MgNiO2 (R-3m), temperature: 300, mass of: Mg, mass: 58.7; Boltzmann equation in r²SCAN+U, with Mg's mass set to 58.7 (remark: without scattering by spins); lattice thermal conductivity along b at 300 K by the Boltzmann equation in r2SCAN+U, with one element's mass changed: 25.23 W/(m K); lattice thermal conductivity along c at 300 K by the Boltzmann equation in r2SCAN+U, with one element's mass changed: 26.52 W/(m K)